Simulation summary

3C-CSi, V_C, spin-polarized, total moment 1 μB at charge state +1 and 0 μB at charge state 0; DFT-r2SCAN (remark: such values missed their lab check); E(q = +1, R_eq of q = 0) − E(q = +1, R_eq of q = +1): 0.68 eV; S (q = +1, from the q = 0 geometry): 17; effective vibrational quantum ħΩ at charge +1 along the generalized coordinate Q between charge states +1 and 0: 37 meV; E(q = 0, R_eq of q = +1) − E(q = 0, R_eq of q = 0): 0.53 eV; S (q = 0, from the q = +1 geometry): 12; effective vibrational quantum ħΩ at charge 0 along the generalized coordinate Q between charge states +1 and 0: 38 meV